bare Ge(111), with adatoms and rest atoms (2×2), recoil ejection of Ge from the surface, kick along the outward normal to the Ge atom, which has 3 Ge-Ge bonds to the surface and lies 0.73 Å below the highest atom, 1.66 nm² cell at 0 K, one trajectory after a recoil of 6.187 eV by r²SCAN molecular dynamics => highest force resisting the escape of Ge from the surface 3.53 eV/Å, Ge height change z − z0 at the peak restoring force 1.01 angstrom, off-normal flight angle at the point of Ge escape 1 degrees, E∥ of Ge as it clears the surface 0.00 eV, total kinetic energy of the slab atoms at the moment the Ge comes clear 0.28 eV, maximum atomic displacement in the slab as the Ge atom clears the surface 0.51 angstrom